Simulation summary

| formula | case | functional | remark | O 1s core-level binding energy shift relative to the O average in the defect-free film [eV] |
|---|---|---|---|---|
| a-InGaZnO (In:Ga:Zn = 3:1:2) | O atom (neighbours In at 2.08 Å (which has 6 O), In at 2.14 Å (5 O), In at 2.15 Å (5 O), In at 2.63 Å (5 O); 2.65 Å from the defect) at an O vacancy (charge 0; the missing O was bonded to 3 In; nearest metals In at 1.8 Å, In at 1.8 Å, In at 2.1 Å, Ga at 3.6 Å and Zn at 3.7 Å) | HSE06 ΔSCF on r2SCAN geometries | not checked against measurements; a learned potential made the glass | -0.01 |
| melt-quenched amorphous InGaZnO4 (quench rate 270 K/ps) | O atom (of a hydroxyl; neighbours Ga at 2.01 Å (which has 4 O), Zn at 2.09 Å (5 O), In at 2.23 Å (5 O); H at 0.975 Å; 0.98 Å from the defect) at an O vacancy holding two H (charge +2; as one H on metal and a hydroxyl; the missing O was bonded to 2 In, 1 Ga and 1 Zn; nearest metals Ga at 1.7 Å, Zn at 2.2 Å, In at 2.3 Å, In at 2.3 Å and In at 3.7 Å) | LAK ΔSCF on r2SCAN geometries | a learned potential made the glass; without the cell's charged background, about 0.2 eV higher per unit of positive charge | 1.82 |